Simulation summary

LAK on r²SCAN geometries run on amorphous InGaO_x (In/Ga = 1/5), Ga atom (bonded to 5 O; 3.71 Å from the defect) at an O vacancy (charge +2; the missing O was bonded to 1 In and 2 Ga; nearest metals Ga at 2.2 Å, Ga at 2.4 Å, Ga at 2.8 Å, Ga at 2.8 Å and In at 2.9 Å) (remark: such values missed their lab check; a learned potential made the glass) finished: C_Q (e²qQ/h) of ⁷¹Ga = 18.1 MHz
LAK on r²SCAN geometries run on amorphous GaZnO_x (Ga/Zn = 1/1), Ga atom (with a share of the trapped electrons; neighbours O at 1.85, 1.97 and 2.00 Å; nearest metal Zn at 2.40 Å; 1.68 Å from the defect) at an O vacancy (charge 0; the missing O was bonded to 2 Ga and 1 Zn; nearest metals Zn at 1.4 Å, Ga at 1.7 Å, Ga at 3.0 Å, Ga at 3.1 Å and Ga at 3.4 Å) (remark: such values missed their lab check; a learned potential made the glass) finished: C_Q (e²qQ/h) of ⁷¹Ga = -30.8 MHz, quadrupolar asymmetry parameter ηQ = 0.45
r²SCAN run on amorphous In-Ga oxide (In:Ga = 1:2), Ga atom (bonded to 4 O; 3.39 Å from the defect) at an O vacancy (charge +2; the missing O was bonded to 2 In and 1 Ga; nearest metals Ga at 2.1 Å, In at 2.2 Å, In at 2.4 Å, Ga at 2.9 Å and Ga at 3.4 Å) (remark: such values missed their lab check; a learned potential made the glass) finished: C_Q (e²qQ/h) of ⁷¹Ga = 20.7 MHz, quadrupolar asymmetry parameter ηQ = 0.31
r²SCAN with semicore states run on amorphous GaZnO_x (Ga/Zn = 5/1), Ga atom (bonded to 6 O at 1.89 to 2.13 Å), melt-quench model no. 7, without defects (remark: such values missed their lab check; a learned potential made the glass) finished: C_Q (e²qQ/h) of ⁷¹Ga = -23.5 MHz